crystal	functional	remark	result
substitutional defect Bi_S in an unsupported 2H-WS2 sheet one monolayer thick	r2SCAN+rVV10	a lower bound, as the guest's own compounds aren't counted; not checked against measurements	formation energy when neutral (W-rich, with Bi from solid Bi) 1.76 eV; formation energy when neutral (S-rich, with Bi from solid Bi) 3.04 eV
Co on Te's site in free-standing monolayer 2H-MoTe2	rev-vdW-DF2	a lower bound, as the guest's own compounds aren't counted; not checked against measurements	formation energy when neutral (Mo-rich, with Co from hcp Co) 2.80 eV; formation energy when neutral (Te-rich, with Co from hcp Co) 3.07 eV
V_S vacancy in freestanding 1L-MoS2 (2H phase) at biaxial strain ε = +4% (tensile)	r2SCAN+rVV10	not checked against measurements	formation energy when neutral (from α-S) 3.45 eV; formation energy when neutral (Mo-rich) 2.14 eV; formation energy when neutral (S-rich) 3.45 eV
Re_W-V_Se defect pair in a free-standing 2H-WSe2 monolayer	HSE	a hybrid suits the metal reservoir poorly; not checked against measurements	formation energy when neutral (from hcp Re, bcc W and solid Se) 3.64 eV
Cr_Mo-V_Se defect pair in a free-standing 2H-MoSe2 monolayer	r2SCAN+rVV10	a lower bound, as the guest's own compounds aren't counted; not checked against measurements	formation energy when neutral (Mo-rich, with Cr from bcc Cr) 2.54 eV; formation energy when neutral (Se-rich, with Cr from bcc Cr) 1.52 eV